DFT results

We ran DFT (r2SCAN) on Ca₂LaAg₆ [P6/mmm] and found that its reflectance at a wavelength of 450 nm is 58 %, its reflectance at a wavelength of 550 nm is 66 %, its reflectance at a wavelength of 633 nm is 72 % and its reflectance at a wavelength of 650 nm is 72 %. When Sc₄Co₂Au [R-3m] is calculated with DFT (r2SCAN), the D(EF) with spin-orbit interaction is 0.49 per eV per atom.